We ran r²SCAN+rVV10 on monoclinic AsOF (Cc) and found that its calculated band gap is 4.6 eV.
We ran r²SCAN on SrS3 (P-421m) and found that its calculated band gap is 1.9 eV.
When Tl2C2O4 (P21/c) is calculated with r²SCAN, the calculated band gap is 3.2 eV.
We ran r²SCAN on rhombohedral SnNb₃P₆O₂₄ (R3) and found that its calculated band gap is 0.2 eV.
When monoclinic VGaO₂ (C2/m) is calculated with r²SCAN+U, the calculated band gap is 0.0 eV.